{"compound": "gas-phase reaction SiI3OC(CH3)(CHC(CH3)(O)) → CH3C(O)CHCCH2 + SiI3OH", "method": "transition-state theory on ωB97M(2)//PBE0-D3(BJ) with Lindemann falloff", "remark": "the same calculation in ωB97M-V missed its lab check on main-group rates", "log10 of the rate constant in s⁻¹ (300 °C, in 100 Pa of N2)": -13.7}
{"compound": "silicon", "space_group": "Fd-3m, No. 227", "system": "(111) cleavage through a layer of substitutional Sb on Si sites, Sb coverage 1.95 atoms nm⁻² or 1 per 4 primitive 1×1 cells, no net cell charge, cleavage through a 2.36 Å interlayer gap", "method": "DFT-r2SCAN", "remark": "not checked against measurements; may depend on the slab's thickness; less certain, as the guest may lift the face's reconstruction", "change in the relaxed work of separation per Sb atom (its segregation energy from the crystal to the new surface, negative if it embrittles) [eV]": -1.97, "relative change in the relaxed work of separation (from the pure crystal's) [%]": -20.3, "relaxed work of separation (both faces together) [J/m²]": 2.41}
{"compound": "monoclinic gallium oxide", "system": "C interstitial, total spin moment of 1 μB in the -1 charge state and 0 μB in the -2 charge state", "method": "DFT-r2SCAN", "remark": "the host also self-traps holes; such energies were too low in their lab check", "vertical emission energy if radiative (hole capture at charge -2) [eV]": 1.88}
{"compound": "Cd-substituted wurtzite ZnO (25% cation-site substitution)", "system": "(0001) film, -1% biaxial strain, one Zn36Cd12O48 SQS", "method": "HSE06 on r2SCAN+rVV10 geometries", "remark": "this method missed its lab check", "calculated band gap (counting any defect levels) [eV]": 2.0}
{"compound": "boron-doped 4H-SiC (P6_3mc) with [B_Si] = 3.8×10²⁰ cm⁻³ (0.781% of that sublattice)", "system": "dopants: neutral and periodic, site: hexagonal, neighbors: 4 C, lattice: undoped r2SCAN, site symmetry: 3m, SOC: off", "method": "LAK on r2SCAN geometries", "remark": "not checked against measurements; another form is close in energy, and other methods may prefer it", "Fermi level below the valence band edge (undoped host with as many holes in rigid bands) [eV]": 0.087, "density of states at the Fermi level (undoped host with as many holes in rigid bands) [per eV per cm³]": 6.7e+21}
{"compound": "C-substituted Pca2₁ Hf0.5Zr0.5O2, 12.5% of cation sites", "system": "unstressed, one Hf14Zr14C4O64 special quasi-random structure, single-domain, long axis labelled 1, positive 3 along the polarization relative to the fluorite parent phase", "method": "DFT-HSE06", "remark": "not checked against measurements; functionals disagree widely", "piezoelectric constant e33 [C/m²]": -0.40}
{"compound": "tetragonal P42/nmc Hf0.5Zr0.5O2 with Y substituting 12.5% of the cation sites and charge-compensating vacancies on 3.12% of the O sites", "system": "epitaxially strained to the (001) plane of the polar phase at -2% biaxial strain, in its own lowest-energy orientation, single Hf14Zr14Y4O62 SQS", "method": "DFT-PBEsol", "remark": "not checked against measurements; the tetragonal cell is distorted, and is tetragonal only on average", "shortest edge of the pseudocubic cell [Å]": 4.971, "middle edge of the pseudocubic cell [Å]": 5.141, "longest edge of the pseudocubic cell [Å]": 5.166}
{"compound": "a-GaZnO (Ga:Zn = 2:1)", "system": "O atom (bonded to 2 Ga and 1 Zn; 3.76 Å from the defect) at interstitial H (charge -1; as a hydroxyl; nearest metals Ga at 2.4 Å, Zn at 2.4 Å, Ga at 2.7 Å, Ga at 2.9 Å and Ga at 2.9 Å)", "method": "LAK on r2SCAN geometries", "remark": "such values missed their lab check; a learned potential made the glass; metals trap two of the electrons, and in HSE06 such forms are almost never as stable as charge +1; includes a lasting rearrangement of the glass", "quadrupole coupling C_Q of ¹⁷O [MHz]": 4.88}
{"compound": "gas-phase dissociation tBuSH → StBu + H", "system": "parent molecule: tert-butanethiol", "method": "B2GP-PLYP-D3(BJ)//ωB97X-D3(BJ)", "remark": "not checked against measurements", "bond dissociation energy at 0 K [eV]": 3.62}
{"compound": "4H-SiC", "space_group": "P63mc", "system": "F on C's site next to a vacancy of C, 4H polytype, charge 0, spin 1/2, on the quasi-cubic site of C and the quasi-cubic site of C, about C1 symmetry, nucleus: C with 4 Si at 1.86 to 1.89 Å, 4.57 Å from the atom with the most spin", "method": "DFT-HSE06", "principal ¹³C hyperfine value (smallest in size) [MHz]": 23.8, "principal ¹³C hyperfine value (middle in size) [MHz]": 23.9, "principal ¹³C hyperfine value (largest in size) [MHz]": 26.3, "core-polarization part of the isotropic ¹³C hyperfine coupling [MHz]": -0.05}
{"compound": "antipolar o-ZrO2 (Pbca) containing 6.25% Gd and 3.12% Si on a cation basis plus compensating V_O on 1.56% of the O sublattice", "system": "zero pressure, one Zr29Gd2SiO63 SQS", "method": "r2SCAN+rVV10", "effective coordination number of Gd": 6.8, "mean bond length of Gd [Å]": 2.305, "effective coordination number of Zr": 6.6, "mean bond length of Zr [Å]": 2.144, "effective coordination number of Si": 4.0, "mean bond length of Si [Å]": 1.683}
{"compound": "bare Ru(0001) surface", "system": "tricarbonyl(trimethylenemethane)ruthenium adsorbed on a full inhibitor layer of HCOOH (bound by HCOOH → CHO2* + ½ H2; 7.6 per nm²), surface cell area 1.57 nm²", "method": "transition-state theory on rev-vdW-DF2//r2SCAN+rVV10", "remark": "not checked against measurements; with estimated vibrations", "log10 of the rate constant of molecular desorption in s⁻¹ (150 °C)": 12.9}